Simulation summary

HfZrSi2O8 (I-4m2), neutral Hf on the Si site (site 2 of 2), supercell size: 36 atoms by DFT (PBE) → mean outward shift of the defect site's first shell of neighbours 0.233 Å, largest shift of a host atom 0.253 Å
Cu7Ni (Fm-3m), neutral vacant Ni site, supercell size: 32 atoms by DFT (PBEsol) → mean outward shift of the defect site's first shell of neighbours -0.017 Å, largest shift of a host atom 0.017 Å
Y2Sc3AlN6 (Cm), neutral vacant N site (next to 1 Al), supercell size: 36 atoms by DFT (PBEsol) → mean outward shift of the defect site's first shell of neighbours 0.077 Å, largest shift of a host atom 0.097 Å
Ga2AlAs2Sb (Imm2), neutral As vacancy (next to 2 Al and 2 Ga), 30-atom cell by DFT (PBEsol) → mean outward shift of the defect site's first shell of neighbours -0.398 Å, largest shift of a host atom 0.584 Å
cubic MoO3, neutral vacant O site, supercell size: 32 atoms by DFT (PBEsol) → mean outward shift of the defect site's first shell of neighbours 0.101 Å, largest shift of a host atom 0.104 Å
InScZnO4 (R3m), neutral vacant O site (next to 1 Sc and 3 Zn), supercell size: 28 atoms by DFT-LDA → mean outward shift of the defect site's first shell of neighbours -0.071 Å, largest shift of a host atom 0.160 Å
Ga5As3Sb2 (Cm), neutral vacant Sb site (site 2 of 2), supercell size: 30 atoms by DFT (PBEsol) → mean outward shift of the defect site's first shell of neighbours -0.332 Å, largest shift of a host atom 0.642 Å
Pt3S2Se4 (C2/m), neutral vacant Se site (site 1 of 2), supercell size: 27 atoms by PBE+D3(BJ) → mean outward shift of the defect site's first shell of neighbours -0.005 Å, largest shift of a host atom 0.085 Å
Ca2SnPCl3 (P4/mmm), neutral vacant Cl site (next to 2 Ca and 2 Sn), supercell size: 28 atoms by DFT (PBE) → mean outward shift of the defect site's first shell of neighbours -0.329 Å, largest shift of a host atom 0.768 Å
orthorhombic W2C, neutral vacant C site, supercell size: 24 atoms by DFT (PBEsol) → mean outward shift of the defect site's first shell of neighbours -0.054 Å, largest shift of a host atom 0.061 Å
MgZn2Te3 (P3m1), neutral Zn-on-Te antisite (site 5 of 6), 36-atom cell by DFT (r2SCAN) → mean outward shift of the defect site's first shell of neighbours -0.094 Å, largest shift of a host atom 0.155 Å
Mo2S2SeTe (P3m1), neutral Se on the Mo site (next to 3 S and 3 Te), supercell size: 24 atoms by rVV10 → mean outward shift of the defect site's first shell of neighbours 0.161 Å, largest shift of a host atom 0.228 Å
LaPd2Ge2 (I4/mmm), neutral vacant Pd site, supercell size: 25 atoms by DFT (r2SCAN) → mean outward shift of the defect site's first shell of neighbours -0.049 Å, largest shift of a host atom 0.068 Å
KBBF (KBe2BO3F2) (R32), neutral vacant Be site, supercell size: 36 atoms by DFT (PBE) → mean outward shift of the defect site's first shell of neighbours 0.161 Å, largest shift of a host atom 0.400 Å
Mo6AlPt (Pm-3), neutral Mo on the Pt site, supercell size: 32 atoms by DFT (PBEsol) → mean outward shift of the defect site's first shell of neighbours -0.001 Å, largest shift of a host atom 0.017 Å
β-BaFe2S4 (I4/m), neutral vacant Ba site, supercell size: 28 atoms by DFT (PBE) → mean outward shift of the defect site's first shell of neighbours 0.002 Å, largest shift of a host atom 0.049 Å
IrAl (P3m1), neutral Ir vacancy (site 1 of 4), under -3% of biaxial strain in the (0001) plane, 32-atom cell by DFT (PBE) → mean outward shift of the defect site's first shell of neighbours -0.045 Å, largest shift of a host atom 0.137 Å
C49 TiSi2, neutral vacant Si site (8-fold site), supercell size: 30 atoms by DFT (PBEsol) → mean outward shift of the defect site's first shell of neighbours -0.032 Å, largest shift of a host atom 0.122 Å
Ba2ZrTiO6 (Fm-3m), neutral vacant Zr site, supercell size: 40 atoms by DFT (r2SCAN) → mean outward shift of the defect site's first shell of neighbours 0.113 Å, largest shift of a host atom 0.118 Å
SnC (P63mc), neutral vacant C site (site 2 of 2), 32-atom supercell at +0.8% (0001) epitaxial strain by DFT (PBEsol) → mean outward shift of the defect site's first shell of neighbours -0.059 Å, largest shift of a host atom 0.126 Å
α-GeTe, neutral vacant Ge site, supercell size: 32 atoms by DFT (PBEsol) → mean outward shift of the defect site's first shell of neighbours 0.005 Å, largest shift of a host atom 0.115 Å
Al2AsSb (P3m1), neutral Al on the As site, supercell size: 36 atoms by DFT (PBEsol) → mean outward shift of the defect site's first shell of neighbours 0.039 Å, largest shift of a host atom 0.086 Å
K2TaNbO6 (Pm), neutral vacant O site (site 1 of 5), supercell size: 30 atoms by DFT (PBEsol) → mean outward shift of the defect site's first shell of neighbours 0.070 Å, largest shift of a host atom 0.118 Å
Pb2TiNbO6 (P4/mmm), neutral Ti-on-Pb antisite, 30-atom cell by DFT (PBEsol) → mean outward shift of the defect site's first shell of neighbours -0.017 Å, largest shift of a host atom 0.415 Å
GaAlN2 (Pmc21), neutral vacant Al site, supercell size: 32 atoms by DFT (PBEsol) → mean outward shift of the defect site's first shell of neighbours 0.200 Å, largest shift of a host atom 0.223 Å
Hf2Zr2C3N (R-3m), neutral vacant C site (next to 6 Zr), supercell size: 32 atoms by DFT (PBEsol) → mean outward shift of the defect site's first shell of neighbours 0.065 Å, largest shift of a host atom 0.065 Å
orthorhombic tridymite (SiO2) (C2221), neutral O vacancy (site 3 of 3), 36-atom cell by DFT (PBEsol) → mean outward shift of the defect site's first shell of neighbours -0.300 Å
RhAl3 (Pm-3m), neutral Al on the Rh site, supercell size: 32 atoms by DFT (PBEsol) → mean outward shift of the defect site's first shell of neighbours 0.021 Å, largest shift of a host atom 0.026 Å
Si3Ge5 (P-42m), neutral vacant Si site (site 1 of 2), 32-atom supercell at -1% (001) epitaxial strain by DFT (PBE) → mean outward shift of the defect site's first shell of neighbours -0.280 Å, largest shift of a host atom 0.364 Å
TaSbO5 (C2/m), neutral vacant Ta site, supercell size: 28 atoms by DFT (PBE) → mean outward shift of the defect site's first shell of neighbours 0.079 Å, largest shift of a host atom 0.465 Å
WMoS2Se2 (Cm), neutral Mo on the W site (next to 2 S and 4 Se), supercell size: 24 atoms by PBE+D3(BJ) → mean outward shift of the defect site's first shell of neighbours -0.003 Å, largest shift of a host atom 0.006 Å
hexagonal GeSb2Te4 (R-3m), neutral Te on the Ge site, supercell size: 28 atoms by DFT (PBE) → mean outward shift of the defect site's first shell of neighbours 0.113 Å, largest shift of a host atom 0.113 Å